| Compound | Space group | System | Functional | Result |
|---|---|---|---|---|
| α-Al2O3 | R-3c, No. 167 | Pb_Al center, charge state 0, total spin 1/2, approximate point group C3 | HSE06 | sum of Al atomic spin populations 0.00 electrons; sum of O atomic spin populations 0.66 electrons; sum of Pb atomic spin populations 0.34 electrons |
| wurtzite AlN | - | Os_Al center, charge state +2, total spin 1/2, point group approx. Cs | DD-PBE0 on HSE06 geometries | sum of Al atomic spin populations 0.07 electrons; sum of N atomic spin populations 0.28 electrons; sum of Os atomic spin populations 0.66 electrons |
| cubic C | Fd-3m, No. 227 | Al_C-B_C, spin-1/2 defect with charge -1 in a roughly C_3v configuration | r2SCAN on HSE06 geometries | sum of Al atomic spin populations 0.17 electrons; sum of B atomic spin populations 0.47 electrons; sum of C atomic spin populations 0.36 electrons |
| sinoite (Si2N2O) | - | Al_Si-P_Si, charge state +1, total spin 1/2, approximate point group C1 | HSE06 | sum of Al atomic spin populations 0.00 electrons; sum of N atomic spin populations 0.94 electrons; sum of O atomic spin populations 0.06 electrons; sum of P atomic spin populations 0.00 electrons; sum of Si atomic spin populations 0.00 electrons |